Task: estimate the r²SCAN result for ScTiBe4 (P-3m1).
Answer: net magnetization 0.26 μB/atom

Q: What does r²SCAN give for TaTi2 (P6/mmm, No. 191)?
A: The cell volume per atom is 17.7 Å^3/atom.

Q: What does r²SCAN give for VCr2Se4 (P2/m, No. 10)?
A: The heat of formation is -0.88 eV atom⁻¹.

Q: What does r²SCAN give for NiAlSi (I4/mmm) (no spin)?
A: The mass density is 4.58 g/cm³, the cohesive energy (E_coh) is 4.73 eV atom⁻¹ and the density of states at the Fermi level is 0.254 per eV per atom.

Task: estimate the r²SCAN result for TaSc2LiC2 (P6_3/mmc, No. 194) (NM calculation).
Answer: modulus of rigidity 37 GPa and Young's modulus 95 GPa

Q: What does HSE06 give for Lu3O3ICl2 (C2/m)?
A: The calculated Eg is 5.47 eV.

Q: What does r²SCAN give for HgSr (Fd-3m, No. 227)?
A: The mass density is 8.62 g/cm³, the E_compound − E_competing phases is 250 meV atom⁻¹, the cohesive energy (E_coh) is 1.46 eV atom⁻¹ and the density of states at the Fermi level is 0.06 per eV per atom.

Task: estimate the HSE06 result for Pb2Cl3F (Fdd2, No. 43).
Answer: net magnetization 0.00 μB/atom

Task: estimate the r²SCAN+rVV10 result for PdIBr (Pc).
Answer: cell volume per atom 28.8 Å^3/atom

Q: What does r²SCAN give for Ni3Fe3O8 (R-3m)?
A: The net magnetization is 0.00 μB/atom.

Task: estimate the r²SCAN+rVV10 result for Rb2PtC2 (P-3m1).
Answer: mass density 5.05 g/cm³, E_compound − E_competing phases -34 meV atom⁻¹ and cohesive energy (E_coh) 4.77 eV atom⁻¹

Task: estimate the PBEsol result for NpAcO4 (P2_1/c, No. 14) (remark: the magnetic order is undecided).
Answer: net magnetization 0.33 μB/atom

Q: What does r²SCAN+rVV10 give for CoMnSe2 (P-3m1)?
A: The net magnetization is 0.50 μB/atom.

Q: What does r²SCAN+U+rVV10 give for FeSr2O4 (P4/nmm, No. 129)?
A: The heat of formation is -2.37 eV atom⁻¹.

Q: What does r²SCAN+rVV10 give for TiAg2Br6 (R-3, No. 148)?
A: The mass density is 5.12 g/cm³ and the cohesive energy (E_coh) is 3.13 eV atom⁻¹.

Task: estimate the r²SCAN result for AlNaF4 (Cmcm, No. 63).
Answer: mass density 2.95 g/cm³, E_compound − E_competing phases 2 meV atom⁻¹ and cohesive energy (E_coh) 4.98 eV atom⁻¹

Q: What does r²SCAN give for CoNaSi2O6 (P4_32_12, No. 96)?
A: The mass density is 2.88 g/cm³, the E_compound − E_competing phases is 93 meV atom⁻¹ and the cohesive energy (E_coh) is 5.59 eV atom⁻¹.

Q: What does r²SCAN+rVV10 give for OsGaSr2O6 (R-3m, No. 166)?
A: The cell volume per atom is 11.9 Å^3/atom.

Q: What does r²SCAN give for Sn2PtRuTa2 (P-4m2, No. 115)?
A: The cell volume per atom is 19.9 Å^3/atom.

Task: estimate the r²SCAN result for Fe2Sr2OS2F2 (I4/mmm, No. 139).
Answer: mass density 4.62 g/cm³, E_compound − E_competing phases 28 meV atom⁻¹ and cohesive energy (E_coh) 4.98 eV atom⁻¹

Q: What does r²SCAN+rVV10 give for ZrCuCsTe3 (P2/m, No. 10)?
A: The heat of formation is -0.95 eV atom⁻¹.

Q: What does HSE06 give for Mg3In2Si3O12 (Ia-3d)?
A: The calculated minimum direct band gap is 5.35 eV, the mass density is 4.51 g/cm³ and the E_compound − E_competing phases is 117 meV atom⁻¹.

Q: What does r²SCAN+rVV10 give for TiRbF4 (P4/mmm, No. 123)?
A: The calculated minimum direct band gap is 0.95 eV.

Q: What does r²SCAN+U give for Ni3Ba4O9 (Imm2, No. 44)?
A: The mass density is 6.34 g/cm³.